Calculated properties

According to DFT-LDA, hcp Fe (P6₃/mmc) (-1.5% isotropic strain within the (112̄0) plane) (remark: without LO-TO splitting) has an ω_max(Γ) of 380 cm-1.
At the r²SCAN0 level, Ba4Hf3O10 (I4/mmm) (at 8 GPa) shows a calculated E_gap of 6.40 eV.